## Mg$_{2}$SiGeO$_{6}$ (Cm, No. 8)
DFT (LDA) results
remark: doubtful: it includes the strain energy of another functional's geometry
mixing energy relative to MgSiO$_{3}$ and MgGeO$_{3}$ in the Cm structure: -20.49 meV per atom